Calculated properties

[r²SCAN] Al8 Cu1 Ir2 in Immm, No. 71: mean Bader basin volume (Ir) = 37.5 Å³, mean Bader basin volume (Cu) = 15.7 Å³, mean Bader basin volume (Al) = 9.2 Å³